Q: What does r2SCAN give for an O atom (of a hydroxyl; neighbours Ga at 1.89 Å (which has 4 O), In at 2.25 Å (6 O); H at 0.987 Å; 0.99 Å from the defect) at interstitial H (charge -1; as a hydroxyl; nearest metals Ga at 2.5 Å, Ga at 2.7 Å, In at 2.8 Å, Ga at 3.2 Å and Zn at 3.2 Å) in InGaZnO4 (amorphous) (remark: such values missed their lab check; a learned potential made the glass; it may ionize in a larger cell; metals trap two of the electrons, and in HSE06 such forms are almost never as stable as charge +1; includes a lasting rearrangement of the glass)?
A: The nuclear quadrupole coupling constant C_Q of ¹⁷O is 5.40 MHz and the asymmetry parameter of the nuclear quadrupole interaction is 0.80.